Computed values

| Crystal | Space group | Theory | Result |
|---|---|---|---|
| RbBaBr3 | Pnma | r²SCAN+rVV10 | energy above hull (E_hull) 20 meV per atom; cohesive energy 3.81 eV atom⁻¹; density ρ 4.13 g/cm³ |
| Zn₁₅Nd₂Ge₂ | R3̄m | r2SCAN | ΔHf -0.2 eV atom⁻¹ |